{"formula": "Cr1 Pt3 Ru2", "sg": "No. 38", "xc": "r²SCAN", "remark": "doubtful", "energy of mixing from CrRu5 and CrPt5 in the P-62m structure [meV/atom]": 59.53}